DFT results

According to r²SCAN, KInCr2O8 [R-3] has an average volume per atom of 14.3 A^3/atom.

According to r2SCAN+U, Ba2PaPuO6 [P2_1/c] has an average QTAIM atomic volume of Ba of 24.3 Å³, an average QTAIM atomic volume of Pa of 15.6 Å³, an average QTAIM atomic volume of Pu of 18.1 Å³ and an average QTAIM atomic volume of O of 15.3 Å³.

At the HSE level, Ni3O(OH)4 [P-3m1] shows a magnitude of the largest Ni magnetic moment within atomic spheres of 1.73 μ_B.

According to r2SCAN shifted to the HSE06 gap, AgPtO2 [P2/m] has a refractive index nearly perpendicular to (100) at a wavelength of 589 nm of 3.16, a refractive index at 589 nm for light polarized along b of 3.17 and a n(589 nm) at 5° from c of 3.47.

According to r²SCAN, RhGeO4 [I4_1md] has a formation energy per atom of -1.36 eV per atom.

At the r²SCAN level, K3CuGe4 [Pmmn] shows a number of 4p electrons per germanium atom in filled states of 3.0 and an occupied Ge 4p band center relative to the valence band maximum of -1.88 eV.

At the r2SCAN+U level, Sr2MnGaO5 [Ima2] shows a bulk modulus B of 126 GPa.

According to r²SCAN, TiTa2P [Cmcm] has an imaginary part of the interband dielectric function at 3 eV of 18 and an imaginary part of the interband dielectric function at 5 eV of 11.

According to r2SCAN+rVV10 shifted to the HSE06 gap, Na2Ge2Se5 [Pna2_1] has a computed absorption onset energy minus bandgap of 0.05 eV, a lowest photon energy with direct absorption coefficient α_dir ≥ 10 μm⁻¹ of 2.89 eV, a direct contribution to the absorption coefficient at 589 nm of 0.00 per μm and an ideal solar cell efficiency for a 0.5 μm thick absorber with direct absorption only of 12.7 %.

At the r2SCAN+U shifted to the HSE06 gap level, farringtonite-type MgCo2(PO4)2 shows a n(589 nm) at 53° from c of 1.63, a refractive index at 589 nm for light polarized along b of 1.66 and a refractive index at 589 nm in a direction 23° from the a axis of 1.67.

At the r2SCAN+rVV10 level, Ba2Sr3Bi3 [P63/mcm] shows a magnitude of the Sr quadrupole coupling constant of 41.0 MHz, a highest ν_NQR(Sr) of 6.72 MHz, an electric field gradient Vzz at Bi of 15.6 ×10²¹ V/m², an electric field gradient asymmetry η at the bismuth nucleus of 0.95, a magnitude of the Bi quadrupole coupling constant of 159 MHz and a highest ν_NQR(Bi) of 24.5 MHz.

According to r2SCAN + SOC, LaB2O4Cl [P-1] has a hole-band spin splitting of 0.00 meV, a valence-band spin-splitting strength αv of 0.00 eV Å, a CB spin splitting of 0.00 meV and a coefficient α of the linear-in-k spin splitting in the conduction band of 0.00 eV Å.